Compound; Symmetry; Theory; r2SCAN Reuss-averaged bulk modulus at room temperature [GPa]; measured
ZnGa2SiAs4; I-42m; r2SCAN+rVV10, Reuss's bound at 300 K; 75.1; -
BaGe4O9; P321; r2SCAN, Reuss's bound at 300 K; 96.2; -
columbite-type MgNb2O6; -; r2SCAN, Reuss's bound at 300 K; 143.5; -
NaCaYCdF8; I-4m2; r2SCAN, Reuss's bound at 300 K; 79.5; -
MAX-phase Ti2GaN; -; r2SCAN, Reuss's bound at 300 K; 164.3; bulk modulus 189 GPa (hexagonal, fit to compression data up to about 50 GPa)
yttrium nickel silicide (YNiSi3); Cmmm; r2SCAN, Reuss's bound at 300 K; 121.0; -
vanadium gallium nitride (V3Ga2N); P4_132; r2SCAN+rVV10, Reuss's bound at 300 K; 209.4; -
hcp Ti; -; r2SCAN, Reuss's bound at 300 K; 114.3; bulk modulus 106.4 GPa (300 K)
V-W-Mo compound V2WMo; Fm-3m; r2SCAN, Reuss's bound at 300 K; 240.6; -
orthorhombic perovskite BiInO3; Pna2_1; r2SCAN, Reuss's bound at 300 K; 93.5; -
copper silicide (Cu4Si); I4/m; r2SCAN, Reuss's bound at 300 K; 152.1; -
scandium titanium oxide (Sc2Ti2O7); C2/m; r2SCAN, Reuss's bound at 300 K; 141.6; -